Calculated properties

[r2SCAN+U] lanthanum manganese hafnium oxide (La₂MnHfO₆) in P2₁/c, (112) slab: surface energy γ = 1.17 J m⁻²